Computed values

## norsethite-type BaMn(CO3)2 (space group R-3m)
r2SCAN results
average volume per atom: 12.8 Å3/atom

## triclinic Pd(AsF6)2 (space group P-1)
r2SCAN+rVV10 results
max. atomic moment: 1.47 μB
μ_0M_s: 0.00 T
FM stabilisation energy against the most favourable competing order: -1 meV per magnetic atom

## tetragonal Ta4VC5 (space group I4/mmm)
r2SCAN results
mass density: 12.82 g/cm^3
energy above the convex hull of competing phases: 30 meV atom⁻¹
E_coh: 8.10 eV/atom
total density of states (TDOS) at EF: 0.38 per eV per atom

## tetragonal LiFePt2 (space group P4/mmm)
PBE results
calculated bandgap energy: 0.00 eV

## hexagonal NaBeP (space group P63/mmc)
LAK results
mass density: 2.06 g/cm^3
energy above the convex hull of competing phases: -115 meV atom⁻¹

## K2VCl6 (space group I4/mmm)
r2SCAN+U+rVV10 results
remark: the magnetic order is undecided
max. atomic moment: 0.96 μB
μ_0M_s: 0.05 T
FM stabilisation energy against the most favourable competing order: 0.0 meV per magnetic atom

## triclinic CsK2As7 (space group P-1)
r2SCAN+rVV10 results
formation energy: -0.44 eV/atom

## tetragonal LiMn2GeN (space group P4/mmm)
r2SCAN results
max. atomic moment: 3.07 μB
μ_0M_s: 0.00 T
absolute DOS spin polarization at EF: 0.0 %
FM stabilisation energy against the most favourable competing order: -122 meV per magnetic atom